Simulation summary

compound  system  method  remark  infrared intensity (per cell, field normal to the surface) [km/mol]
amorphous SiO2 with 4.1 OH per nm²  band of the symmetric C-H stretch of CH2 bonded to C and N (one mode per cell) at the reacting site after the step O-H* + (O)2Hf(NEtMe)2* → (O)3Hf(NEtMe)* + HNEtMe (earlier: Hf(NEtMe)4 binds at O-H and loses NEtMe as HNEtMe, then the grafted group loses NEtMe as HNEtMe to another O-H), 1.5 nm² cell  r²SCAN+rVV10  not checked against measurements; one small patch, and a learned potential made the glass; the product may have lower forms  12